pyrite-type PbO2 (Pa-3) by PET-OMat-S (machine-learned potential) -> bulk modulus K 129 GPa [experiment: PbO2 (III): bulk modulus = 223 GPa]
NbCu7 (Fm-3m, #225) by r2SCAN meta-GGA -> bulk modulus K 152 GPa
Ga2AlAsN2 (C222_1, #20) by PET-MAD-S 1.6 (machine-learned potential) -> bulk modulus K 133 GPa
cubic Laves phase TiCo2 by PET-OMat-S (machine-learned potential) -> bulk modulus K 169 GPa
LaFe4Al8 (I4/mmm, #139), pressure: 5 GPa by MACE-MPA-0 (machine-learned potential) -> bulk modulus K 130 GPa
ScZr4TiSi4 (P4/m) by HSE06 hybrid DFT -> bulk modulus K 140 GPa
ordered Al2Te1.5Se1.5 (Cm, #8) by MACE-MPA-0 (machine-learned potential) -> bulk modulus K 27 GPa
Ca4Zn2N2AsP (Pm, #6) by MACE-MPA-0+D3(BJ) (machine-learned potential) -> bulk modulus K 71 GPa
TaCo5Al4 (P4/mmm) by PET-OMat-S (machine-learned potential) -> bulk modulus K 183 GPa
TiTa4Mn5 (P4/mmm, #123) by PET-OMat-S (machine-learned potential) -> bulk modulus K 214 GPa
TiPdNiAl (P-6m2, #187) by PET-OMat-S (machine-learned potential) -> bulk modulus K 148 GPa
Pt2Co5Ni3 (P3m1, #156) by PET-OMat-S (machine-learned potential) -> bulk modulus K 203 GPa